| compound | space group | case | functional | result |
|---|---|---|---|---|
| SrCa7Mn6Ti2O24 | Amm2 | - | r2SCAN+U | hole mass (along b) 1.1 m_e; hole mass (along c) 1.3 m_e |
| Ag3AuTe2 | Ibam | - | r2SCAN+rVV10 | electrons per atom (filled shells, Ag 4d) 9.9; band centre from the Fermi level (filled shells, Ag 4d) -4.03 eV; electrons per atom (filled shells, Au 5d) 9.7; band centre from the Fermi level (filled shells, Au 5d) -4.09 eV; electrons per atom (filled shells, Te 5s) 1.8; band centre from the Fermi level (filled shells, Te 5s) -11.44 eV |
| Li3GaSiO5 | Pna21 | - | HSE06 | computed least direct gap 5.88 eV; computed band gap with spin-orbit coupling 5.74 eV |
| TaSeBr | C2/m | - | r2SCAN+rVV10 | electrons per atom (filled shells, Ta 5d) 3.9; band centre from the Fermi level (filled shells, Ta 5d) -2.93 eV; electrons per atom (filled shells, Se 4p) 4.3; band centre from the Fermi level (filled shells, Se 4p) -3.33 eV; electrons per atom (filled shells, Br 4p) 5.2; band centre from the Fermi level (filled shells, Br 4p) -4.88 eV |
| Pt6AlGe | P4/mmm | - | r2SCAN | absorption of a small sphere in water (400 to 700 nm) 8.2 μm²/μm³; absorption of a small sphere in water (700 to 1350 nm) 2.1 μm²/μm³ |
| LaAg3 | P63/mmc | - | r2SCAN | colour CIELAB (L*) 82; colour CIELAB (a*) 5; colour CIELAB (b*) 9; colour CIELAB (C*) 10 |
| Fe3Zn5 | Cmmm | - | r2SCAN | bulk modulus 126 GPa |
| EuSnSi3O9 | P-6c2 | - | r2SCAN | site moments (Eu) 6.82 μB |
| Sc3Pt2CuIn3 | P-62m | - | r2SCAN | states at the Fermi level 0.38 per eV per atom |
| Ca2Pd3Sb2 | C2/m | Mössbauer signal from 121Sb nuclei | r2SCAN | isomer shift against InSb (Sb) 1.14 mm/s; quadrupole coupling (Sb) 6.30 mm/s; field gradient Vzz (Sb) -14.4 ×10²¹ V/m²; field gradient's asymmetry (Sb) 0.85 |
| Pt3Ag | P4/mmm | - | r2SCAN | unscreened plasma energy of free electrons 5.78 eV; least unscreened plasma energy over polarisations 3.73 eV; plasmonic quality −ε1/ε2 at 633 nm 0.82; sunlight absorbed by an opaque piece 26 %; daylight through a 10 nm film 21 %; width of hyperbolic range 0.00 eV |
| CuAlSi | F-43m | - | r2SCAN | states at the Fermi level per eV per atom of its element (Cu 3d) 0.086; states at the Fermi level per eV per atom of its element (Al 3p) 0.090; states at the Fermi level per eV per atom of its element (Si 3p) 0.18 |